First-principles data

r2SCAN meta-GGA run on tetragonal ZnV₂O₄, zirconium atom occupying a vanadium lattice site (Zr_V), 1 of 8 replaced finished: D(E) averaged from about 0.4 eV below to about 0.4 eV above EF = 0.271 states/eV per atom, spin polarization near the Fermi level = 44.11 %, total spin moment per cell = 2.999 μ_B, largest on-site spin moment = 1.719 μ_B
DFT (PBEsol) run on rhombohedral Ta₅NbN₃ (R3), titanium atom occupying a tantalum lattice site (Ti_Ta) (site 3 of 3), 1 of 20 replaced finished: D(E) averaged from about 0.4 eV below to about 0.4 eV above EF = 0.404 states/eV per atom
r2SCAN meta-GGA run on ZrTiAu6 (C2/m) finished: D(E) averaged from about 0.4 eV below to about 0.4 eV above EF = 0.595 states/eV per atom
MVS run on trigonal Ta₃W₃C₂N₄ (P3m1), neutral missing nitrogen atom (v_N) (site 1 of 4), simulation box of 48 atoms finished: D(E) averaged from about 0.4 eV below to about 0.4 eV above EF = 0.202 states/eV per atom